When a F-on-O substitution neighboring a C-on-Al substitution in sapphire (aluminum oxide) (charge 0, atom: F with 3 Al at 1.84 to 2.09 Å, part of the defect) is calculated with PBEsol ΔSCF on r²SCAN geometries (remark: such values missed their lab check, which had only other elements), the F 1s core-level shift with respect to F_O in the +1 charge state is -0.70 eV.